optPBE-vdW predicts that Ir4Al intermetallic (I4/m) (remark: without LO-TO splitting) has a highest optical phonon frequency at Γ of 265 cm^-1.
rVV10 predicts that In2SSe2 (C2/m) (remark: without LO-TO splitting) has a highest optical phonon frequency at Γ of 287 cm^-1.
SevenNet-0 (machine-learned potential) gives MgFeIr2 intermetallic (Fm-3m) (remark: without LO-TO splitting) a highest optical phonon frequency at Γ of 358 cm^-1.
MACE-MPA-0 (machine-learned potential) gives Ta5Mo4Co intermetallic (P4/mmm) (remark: without LO-TO splitting) a highest optical phonon frequency at Γ of 226 cm^-1.
PET-OMat-S (machine-learned potential) gives Y2PdGa2 intermetallic (C2/m) (remark: without LO-TO splitting) a highest optical phonon frequency at Γ of 208 cm^-1.
GGA-PBEsol gives the hafnium selenide Hf3Se (Cmcm) (remark: without LO-TO splitting) a highest optical phonon frequency at Γ of 214 cm^-1.
GGA-PBEsol gives Ca3Zn2Ga intermetallic (P4/mmm) (remark: without LO-TO splitting) a highest optical phonon frequency at Γ of 180 cm^-1.
GGA-PBEsol gives La2Pd6Sn intermetallic (P-3m1) (remark: without LO-TO splitting) a highest optical phonon frequency at Γ of 236 cm^-1.
SevenNet-0 (machine-learned potential) predicts that the palladium tin antimonide Pd2Sn4Sb (R-3m) (remark: without LO-TO splitting) has a highest optical phonon frequency at Γ of 114 cm^-1.
DFT-LDA predicts that ordered PbS0.25Se0.75 (C2/m) (remark: without LO-TO splitting) has a highest optical phonon frequency at Γ of 185 cm^-1.
PET-MAD-S 1.6 (machine-learned potential) gives the niobium molybdenum germanide NbMoGe4 (C2/m) (remark: without LO-TO splitting) a highest optical phonon frequency at Γ of 260 cm^-1.
PET-OMat-S (machine-learned potential) predicts that the tungsten telluride W3Te4 (R-3) (remark: without LO-TO splitting) has a highest optical phonon frequency at Γ of 209 cm^-1.
GGA-PBEsol gives Y3PdIn2Al3 intermetallic (P-62m) (remark: without LO-TO splitting) a highest optical phonon frequency at Γ of 314 cm^-1.
PET-OMat-S (machine-learned potential) predicts that ordered InP0.2As0.4Sb0.4 (I-4m2) (remark: without LO-TO splitting) has a highest optical phonon frequency at Γ of 269 cm^-1.
GGA-PBEsol gives Cs2Pt2NiSe4 (Fmmm) (remark: without LO-TO splitting) a highest optical phonon frequency at Γ of 298 cm^-1.
GGA-PBEsol gives Ca2Ni2GaC (Immm) (remark: without LO-TO splitting) a highest optical phonon frequency at Γ of 903 cm^-1.
SevenNet-l3i5 (machine-learned potential) gives InGa2N2As (P3m1) (remark: without LO-TO splitting) a highest optical phonon frequency at Γ of 515 cm^-1.
GGA-PBEsol predicts that SrRhZnIn (R3m) (remark: without LO-TO splitting) has a highest optical phonon frequency at Γ of 205 cm^-1.
PET-MAD-S 1.6 (machine-learned potential) predicts that Zn4STe3 (I-42m) (remark: without LO-TO splitting) has a highest optical phonon frequency at Γ of 276 cm^-1.
GGA-PBEsol gives IrRhIn2 intermetallic (Fm-3m) (remark: without LO-TO splitting) a highest optical phonon frequency at Γ of 173 cm^-1.
PET-OMAD-S (machine-learned potential) predicts that the strontium ruthenium antimonide SrRuSb2 (P4/nmm) (remark: without LO-TO splitting) has a highest optical phonon frequency at Γ of 239 cm^-1.
PET-OMat-S (machine-learned potential) gives Sc5PtAu4 intermetallic (P4/mmm) (remark: without LO-TO splitting) a highest optical phonon frequency at Γ of 243 cm^-1.
SevenNet-0 (machine-learned potential) predicts that ordered SnSi1.5Ge0.5C2 (Imm2) (remark: without LO-TO splitting) has a highest optical phonon frequency at Γ of 793 cm^-1.
GGA-PBEsol gives CaMg5Pt6 intermetallic (Cmmm) (remark: without LO-TO splitting) a highest optical phonon frequency at Γ of 320 cm^-1.